At the transition-state theory on ωB97M-V//PBE0-D3(BJ) level, the gas-phase reaction InH3 + NH3 → InH2(NH2) + H2 (remark: not checked against measurements; the barrier from the reactants' complex may be much higher) shows a log10 of the pseudo-first-order rate coefficient (s⁻¹) at 200 °C under 100 Pa of the co-reactant of -5.2, a log10 of the pseudo-first-order rate coefficient (s⁻¹) at 300 °C under 100 Pa of the co-reactant of -3.7 and a log10 of the pseudo-first-order rate coefficient (s⁻¹) at 400 °C under 100 Pa of the co-reactant of -2.6.